Simulation summary

Q: What does ωB97M-V//ωB97X-D3(BJ) give for the gas-phase ion-pair formation e⁻ + Rh(acac) → Rh⁺ + acac⁻ + e⁻ (acac: acetylacetonato) (remark: not checked against measurements; a ground state's spin is unsure; spin-contaminated; an atom's spin-orbit lowering may be too small)?
A: The thermochemical reaction threshold ΔE(0 K) is 7.86 eV.

Task: estimate the r²SCAN with semicore states result for an O atom (bonded to 3 In at 2.09 to 2.14 Å) in amorphous In-Ga-O with In:Ga = 2:1 (defect-free, quenched sample 2) (remark: such values missed their lab check; a learned potential made the glass).
Answer: ¹⁷O quadrupolar coupling constant C_Q -3.01 MHz

Q: What does PBEsol + non-self-consistent spin-orbit coupling on rescaled r²SCAN geometries give for a freestanding 1.11 nm thick membrane with (0001) surface orientation, made of molybdenum phosphide (P-6m2) (7 atomic layers, both faces Mo-terminated, with 5.5 O atoms/nm² adsorbed in an ordered layer on the top face, 300 K, current along [1-100]) (remark: not checked against measurements)?
A: The ballistic conductance per unit width for a Fermi level shift of -0.2 eV is 9.99 G₀/nm, the ballistic conductance per unit width for a Fermi level shift of -0.1 eV is 9.54 G₀/nm, the ballistic conductance per unit width for a Fermi level shift of +0.1 eV is 7.01 G₀/nm and the ballistic conductance per unit width for a Fermi level shift of +0.2 eV is 6.82 G₀/nm.

Task: estimate the r²SCAN+rVV10 result for chromium-doped AlN, hexagonal BN-like polymorph with planarity enforced, 8.33% cation-site doping (stress-free, one quasi-random Al44Cr4N48 cell) (remark: not checked against measurements).
Answer: cell parameter a 3.309 Å and unit-cell parameter c 4.124 Å